- amorphous ternary oxide containing gallium and zinc in a mole ratio of 1 to 5, Zn atom (bonded to 4 O; 3.51 Å from the defect) at interstitial H (charge -1; as H on metal; nearest metals Zn at 1.7 Å, Zn at 1.8 Å, Zn at 2.6 Å, Zn at 3.3 Å and Zn at 3.3 Å): r2SCAN meta-GGA (remark: such values missed their lab check; a learned potential made the glass; usually not the lowest form at this charge) zinc-67 quadrupolar coupling C_Q 7.6 MHz, electric-field-gradient (EFG) asymmetry η 0.28